Simulation summary

When Si3GeO8 (Pmmm) (+1% uniaxial strain along [100]) is calculated with GLLB-SC, the mean electron mass is 0.48 m_e.
We ran LDA on ZrOS (P3m1) and found that its mean electron mass is 0.88 m_e.
We ran RPBE on an atomically thin sheet of WSSe (+3% uniaxial strain in its plane, at right angles to a shortest lattice vector) and found that its mean electron mass is 0.35 m_e.
We ran LDA+U on TiSiS$_4$ (P2) and found that its mean electron mass is 1.12 m_e.
When Rb6GaAlO6 (Cm) is calculated with PBE+D3, the mean electron mass is 0.37 m_e.
We ran PBEsol on KBiHf2O6 (Pmm2) (remark: doubtful) and found that its mean electron mass is 1.29 m_e.
We ran revPBE+D3(BJ) on AlGaIn2S6 (No. 187) (at 1 GPa) and found that its mean electron mass is 0.11 m_e.
When W$_4$Se$_5$Te$_3$ (Cm) is calculated with rev-vdW-DF2 (remark: doubtful), the mean electron mass is 0.45 m_e.
When Cs$_2$ClBr (P4mm) is calculated with PBE, the mean electron mass is 0.34 m_e.
We ran PBE on Al$_2$ScInN$_4$ (P3m1) (on the lattice of InGaAl2N4) and found that its mean electron mass is 0.32 m_e.
We ran LDA on SnSiO$_4$ (Pc) (+1% biaxial strain in the (001) plane) and found that its mean electron mass is 0.58 m_e.
When AsI$_3$ (R$\bar{3}$) (-0.8% uniaxial strain along [1-100]) is calculated with r2SCAN+D3(BJ), the mean electron mass is 0.69 m_e.
When Mg2PBr (R3m) (-1% biaxial strain in the (11-20) plane) is calculated with GLLB-SC, the mean electron mass is 0.28 m_e.
When TiHfO$_4$ (I4$_1$md) (at 15 GPa) is calculated with LDA, the mean electron mass is 1.06 m_e.
When Zn$_2$SrP$_2$ (P$\bar{3}$m1) (+1.5% shear strain between [11-20] and [0001]) is calculated with LDA (remark: doubtful), the mean electron mass is 0.31 m_e.
We ran LDA on TiPb$_9$O$_{11}$ (P4) (-0.75% biaxial strain in the (001) plane) and found that its mean electron mass is 0.47 m_e.
We ran LDA+SOC on B$_4$N$_3$P (Amm2) (remark: doubtful) and found that its mean electron mass is 0.81 m_e.
We ran LDA on AlGaAs$_2$ (P3m1) and found that its mean electron mass is 0.07 m_e.
We ran PBE+D3 on Cd3Bi2S2Cl8 (C2/m) and found that its mean electron mass is 0.81 m_e.
When Hf$_2$SrBaO$_6$ (Imm2) (on the lattice of BaSrTi2O6) is calculated with BLYP, the mean electron mass is 0.60 m_e.
When NiBi2HfO6 (R3) is calculated with PBE+U, the mean electron mass is 0.68 m_e.
We ran GFN1-xTB (tight binding) on TiO2 (Fd-3m) (-2.25% biaxial strain in the (110) plane) and found that its mean electron mass is 1.71 m_e. In experiments on unstrained TiO2 (anatase, I41/amd), the electron mass is 1 m_e (approximate).
We ran BLYP on AgAuCsCl$_3$ (Ama2) (+3.6% biaxial strain in the (001) plane) and found that its mean electron mass is 0.87 m_e.
When NaBiS2 (R-3m) is calculated with revPBE, the mean electron mass is 0.25 m_e.
We ran PBEsol on LuCsC$_2$O$_6$ (C2/c) (-1% uniaxial strain along [100]) and found that its mean electron mass is 1.04 m_e.
When Hf$_2$PbBaO$_6$ (P4/mmm) (+0.75% biaxial strain in the (110) plane) is calculated with PBEsol (remark: doubtful), the mean electron mass is 0.83 m_e.
We ran PBEsol on CdPO$_3$ (R3) (remark: doubtful) and found that its mean electron mass is 1.53 m_e.
We ran PBE+D3(BJ) on Zn$_5$Se$_3$Te$_2$ (Imm2) (+2% uniaxial strain along [001], other dimensions held) and found that its mean electron mass is 0.08 m_e.
We ran PBE+D3(BJ) on MgSn$_5$O$_6$ (P4mm) (+1.6% biaxial strain in the (001) plane) and found that its mean electron mass is 0.34 m_e.
We ran PBEsol on AlScO$_3$ (Cm) (-3.6% uniaxial strain along [001], other dimensions held) and found that its mean electron mass is 0.71 m_e.
When Ge$_3$SiO$_8$ (C2/m) (-2.4% uniaxial strain along [001], other dimensions held) is calculated with r2SCAN, the mean electron mass is 0.33 m_e.
We ran PBEsol on macedonite (TiPbO$_3$) (remark: doubtful) and found that its mean electron mass is 0.80 m_e.